Ga₅AgRu₄ [P4/mmm] by PBEsol (remark: without LO-TO splitting) -> highest-frequency Γ mode without LO–TO splitting 230 cm^-1
Mn₃Se₄ [Fd-3m] by PBEsol (remark: not the ground state; without LO-TO splitting) -> highest-frequency Γ mode without LO–TO splitting 285 cm^-1
ZnFe₃ [R-3m] by PET-OMat-S (machine-learned potential) (remark: without LO-TO splitting) -> highest-frequency Γ mode without LO–TO splitting 262 cm^-1
LuTlTe₂ [P6₃/mmc] by BEEF-vdW (remark: without LO-TO splitting) -> highest-frequency Γ mode without LO–TO splitting 150 cm^-1